a shorted metal/Al0.67Sc0.33N/metal structure ((0001)-oriented wurtzite film, Ru(0001) electrodes) (8 cation planes thick, ordered alloy with zigzag chains of the rarer cation, hcp Ru strained to fit the film, abrupt single-domain model, with 1/3 N removed for each outermost cation at its top interface, at the top electrode) was studied in PBEsol on r²SCAN+rVV10 geometries (remark: the same calculation in r2SCAN+rVV10 missed its lab check; includes any change in the interface's bonding), where its n-type SBH difference between polarization states (away from minus toward the electrode) equals 0.44 eV. Within r²SCAN+rVV10, a wurtzite Al0.67Sc0.33N(0001) capacitor with short-circuited Nb(111) electrodes (8 cation planes thick, ordered alloy with zigzag chains of the rarer cation, bcc Nb strained to fit the film, abrupt single-domain model) (remark: this method missed its lab check; the electrode is strained by up to 5.3%; includes any change in the interface's bonding) is found to have an n-type SBH difference between polarization states (away from minus toward the electrode) of 0.21 eV and a λ_eff of 0.009 Å.